Computed values

Q: What does vdW-DF3-opt2 give for Ru2Ni3Al2Si3 (Amm2) (remark: doubtful: the cell and its end members may not have kept one structure)?
A: The energy relative to the composition-weighted average of Ru2Ni3Al5 and Ru2Ni3Si5 in their Cmmm forms is -55.51 meV atom⁻¹.

Task: estimate the DFT-PBEsol result for Al1 Ni3 Ru2 Si4 (Cmmm) (remark: doubtful: the cell and its end members may not have kept one structure).
Answer: energy relative to the composition-weighted average of Ru2Ni3Al5 and Ru2Ni3Si5 in their Cmmm forms -50.54 meV atom⁻¹